Computed values

RbYTe2 (P63/mmc), at 600 K / r2SCAN+rVV10 / a-axis lattice thermal conductivity of a single 100 nm grain 1.2 W m-1 K-1 / κ_L along b in a single 100 nm grain 1.2 W m-1 K-1 / lattice contribution to the thermal conductivity along c within one grain of size 100 nm 0.85 W m-1 K-1
MnFeSe2 (P-4m2), at 300 K / r2SCAN+rVV10 / median mean free path of heat carriers 55 nm / v_median of heat-carrying phonons 1.8 km s⁻¹ / median τ_ph (heat carriers) 28 ps
CaMnSbO6 (P-31c, #163), calculated at 300 K / r2SCAN+U (remark: metallic, and in good metals electrons carry most of the heat; the lattice part leaves out scattering by electrons, so may be too high) / phonon thermal conductivity 5.0 W m-1 K-1 / lattice thermal conductivity without isotope scattering 5.0 W m-1 K-1 / polycrystalline lattice thermal conductivity (100 nm grain size) 3.6 W m-1 K-1 / thermal diffusivity of the lattice 2.0 mm²/s / C_V/V 2.52 MJ/(m³ K) / heat-capacity-weighted mean anharmonic linewidth relative to frequency (%) 1.7
NaSmTe2 (R-3m, #166), hole carriers / HSE / (PF/τ)_max (300 K) 13 ×10¹⁰ W/(m K² s) / (PF/τ)_max (600 K) 34 ×10¹⁰ W/(m K² s) / (PF/τ)_max (900 K) 54 ×10¹⁰ W/(m K² s)
AgCuAl2Te4 (I-4, #82) / r²SCAN / Kurtz–Perry effective second-harmonic generation coefficient d_KP 36.9 pm/V / maximum SHG coefficient d for parallel pump and harmonic polarizations 50.5 pm/V / Miller's ratio 0.100 pm/V
Ni3V2O8 (nickel orthovanadate) (Cmce, #64), 2p3/2 core orbital of nickel / r2SCAN+U / core-level binding energy referenced to the VBM 856.36 eV
BiRhSe (P213, #198) / r²SCAN / one-dimensional r.m.s. amplitude of vibration of bismuth atoms at 298 K 0.069 Å / one-dimensional r.m.s. amplitude of vibration of rhodium atoms at 298 K 0.065 Å / one-dimensional r.m.s. amplitude of vibration of selenium atoms at 298 K 0.070 Å
TiIrGa (P-62m, #189) / PBEsol with spin–orbit coupling / median phonon energy weighted by contribution to the resistivity at 77 K 14 meV
P2TeSe6 (R3, #146) / r2SCAN with spin–orbit coupling (remark: The undoped crystal's own electrons and holes change the coefficient by 10 μV/K or more up to 10¹⁸ per cm³ at 900 K, and the second set's often at heavier doping and lower temperature too. Those values hang on the gap, and on giving electrons and holes the same relaxation time. r2SCAN usually makes a gap too narrow. HSE06 gives these bands a gap of 1.58 eV) / ratio of electrical conductivity to relaxation time at 600 K without doping 4.1e-05 ×10¹⁸ per Ω m s / ratio of electrical conductivity to relaxation time at 900 K without doping 0.0043 ×10¹⁸ per Ω m s
K2MgZr2Se6 (C2/m, #12) / r2SCAN+rVV10 / K phonon band center 119 cm⁻¹ / Mg phonon band center 196 cm⁻¹ / Zr phonon band center 144 cm⁻¹ / Se phonon band center 138 cm⁻¹
hexagonal Mn3Sn (P63/mmc), at 300 K / r²SCAN / median mean free path of heat carriers 11 nm / v_median of heat-carrying phonons 2.2 km s⁻¹ / median τ_ph (heat carriers) 5.9 ps
Tb6OsI10 (P-1), at 600 K / r2SCAN+rVV10 / a-axis lattice thermal conductivity of a single 100 nm grain 0.40 W m-1 K-1 / κ_L along b in a single 100 nm grain 0.33 W m-1 K-1 / lattice contribution to the thermal conductivity along c within one grain of size 100 nm 0.32 W m-1 K-1
BaAu2F8 (I-4, #82) / r²SCAN / maximum e_33 over all directions 0.21 C/m2 / absolute value of the hydrostatic piezoelectric charge coefficient 0.0 pC/N / (k_t²)_max 2.3 % / max. thickness-shear k² 7.0 % / max. e31,f (clamped film) 0.29 C/m2 / maximum energy harvesting figure of merit 1.7 GPa
rhombohedral bismuth triiodide, free carriers (electrons) / HSE06 with spin–orbit coupling / (PF/τ)_max (300 K) 6.0 ×10¹⁰ W/(m K² s) / (PF/τ)_max (600 K) 14 ×10¹⁰ W/(m K² s) / (PF/τ)_max (900 K) 19 ×10¹⁰ W/(m K² s)
Zn2GeS4 (I-42m, #121) / r²SCAN / maximum e_33 over all directions 0.13 C/m2 / maximum longitudinal piezoelectric strain coefficient 1.8 pC/N / maximum shear piezoelectric charge constant 5.5 pC/N / absolute value of the hydrostatic piezoelectric charge coefficient 0.0 pC/N / largest longitudinal open-circuit electric field per unit uniaxial stress 24.6 mV m/N / (k_t²)_max 0.2 %
Rb2UO4 (rubidium uranate) (I4/mmm, #139), calculated at 600 K / r²SCAN / phonon thermal conductivity 1.8 W m-1 K-1 / lattice thermal conductivity without isotope scattering 1.8 W m-1 K-1 / polycrystalline lattice thermal conductivity (100 nm grain size) 1.6 W m-1 K-1 / thermal diffusivity of the lattice 0.85 mm²/s / C_V/V 2.09 MJ/(m³ K) / heat-capacity-weighted mean anharmonic linewidth relative to frequency (%) 7.7
rock-salt KCl (Fm-3m) / r2SCAN+rVV10 / one-dimensional r.m.s. amplitude of vibration of potassium atoms at 0 K 0.065 Å / one-dimensional r.m.s. amplitude of vibration of chlorine atoms at 0 K 0.066 Å
SrIn (Fdd2, #43) / HSE06 with spin–orbit coupling / undoped electrical conductivity over relaxation time along the a axis at 300 K 24 ×10¹⁸ per Ω m s / undoped electrical conductivity over relaxation time along the a axis at 600 K 31 ×10¹⁸ per Ω m s / undoped electrical conductivity over relaxation time along the a axis at 900 K 40 ×10¹⁸ per Ω m s / ratio of b-axis electrical conductivity to relaxation time at 300 K without doping 17 ×10¹⁸ per Ω m s / ratio of b-axis electrical conductivity to relaxation time at 600 K without doping 24 ×10¹⁸ per Ω m s / ratio of b-axis electrical conductivity to relaxation time at 900 K without doping 32 ×10¹⁸ per Ω m s
Ag2CdGeTe4 (I-4, #82) / r2SCAN+rVV10 and r2SCAN / C11 57.8 GPa / C12 39.5 GPa / C13 41.2 GPa / C33 55.8 GPa / C44 18.8 GPa / C66 19.0 GPa
K4EuP2S8 (Ibam, #72), calculated at 300 K / r2SCAN+rVV10 / 50% quantile of the κ_L-weighted phonon frequency distribution 34 cm⁻¹ / 90% quantile of the κ_L-weighted phonon frequency distribution 117 cm⁻¹
Ba2NdBiO6 (C2/m, #12), hole carriers / r2SCAN with spin–orbit coupling / (PF/τ)_max (300 K) 24 ×10¹⁰ W/(m K² s) / (PF/τ)_max (600 K) 32 ×10¹⁰ W/(m K² s) / (PF/τ)_max (900 K) 39 ×10¹⁰ W/(m K² s)
RbY(SeO3)2 (Pnma, #62) / r²SCAN / c_v at 298 K 0.458 J g⁻¹ K⁻¹
Ag2PdF6 (P42/mnm), holes / r2SCAN with spin–orbit coupling (remark: The undoped crystal's own electrons and holes change the coefficient by 10 μV/K or more up to 10¹⁸ per cm³ at 600 K and up to 10²⁰ at 900 K, and the second set's often at heavier doping and lower temperature too. Those values, of which some even have their sign reversed, hang on the gap, and on giving electrons and holes the same relaxation time. r2SCAN usually makes a gap too narrow. HSE06 gives these bands a gap of 1.92 eV; The holes are so heavy that they may hop rather than move in bands, which the calculation assumes) / Seebeck coefficient (1e+18 cm⁻³ doping, 600 K) 735 μV/K / Seebeck coefficient (1e+19 cm⁻³ doping, 600 K) 655 μV/K / Seebeck coefficient (1e+20 cm⁻³ doping, 600 K) 458 μV/K / Seebeck coefficient (1e+21 cm⁻³ doping, 600 K) 261 μV/K
CuInTeS (Cc, #9) / r2SCAN+rVV10 and r2SCAN / max. thickness-shear k² 0.6 % / max. e31,f (clamped film) 0.17 C/m2 / maximum energy harvesting figure of merit 0.2 GPa